Computed values

[SevenNet-0 (machine-learned potential)] Mn2TaS4 in No. 12: formation energy from the elements = -0.7 eV/atom
[DFT-PBEsol] C15 HfW2: density of states N(E) averaged over approximately E_F ± 0.2 eV = 0.417 states/eV per atom, Voigt–Reuss–Hill shear modulus = 98.63 GPa, E_Hill = 259.9 GPa, elastic stiffness constant C11 = 351.2 GPa, elastic stiffness constant C12 = 180.3 GPa, elastic stiffness constant C44 = 108.6 GPa
[DFT-r2SCAN] A15 V3Pb in No. 223: mass per unit volume = 9.617 g/cm^3, mean NN distance = 2.569 angstrom, a-axis length = 4.991 angstrom, average distance from the Pb site to its 12 nearest neighbors = 2.790 angstrom [measured: a = 4.937 Å (A15)]
[DFT-PBEsol] TaPtNi2 in P4/mmm (remark: without LO-TO splitting): top zone-centre optical mode = 234 1/cm
[LAK] Al3N2As in No. 119 (remark: doubtful: the gap is so narrow that the bands may be crossed or inverted): calculated E_g^dir = 0.674 eV
[DFT-HSE06] Ti3Mo2Ru5 in No. 123: density of states N(E) averaged over approximately E_F ± 0.2 eV = 0.535 states/eV per atom
[DFT-r2SCAN] Hf3SiO in Cmcm: a-axis length = 3.430 angstrom, cell parameter along the b axis = 10.96 angstrom, length of lattice vector c = 8.351 angstrom, mass per unit volume = 12.26 g/cm^3, mean NN distance = 2.345 angstrom, shortest Si–neighbor distance in the first coordination shell = 2.653 angstrom
[HSE12s] Co3Ga2SnGe in No. 15, moments aligned ferromagnetically: calculated E_gap = 0.0 eV